Within PBE, monoclinic TiPdSi2 in P21/m (+3.6% shear strain between [001] and [010]) is found to have a density of states within about 0.2 eV of the Fermi level of 0.330 states/eV per atom.
θ-tantalum nitride in P-6m2 was studied in r2SCAN, where its formation energy equals -1.3 eV/atom. In experiments on TaN (hexagonal), the formation enthalpy is -251 kJ/mol (298 K).